DFT results

formula & symmetry & theory & calculated smallest valence-to-conduction band separation at the same k-point [eV] & calculated band gap including spin-orbit coupling [eV] & crystal density [g cm⁻³] & energy above the lowest-energy combination of other phases [meV per atom] \\
\hline
InAl2P3 & Cc & HSE06 & 2.51 & 2.29 & 3.29 & 5 \\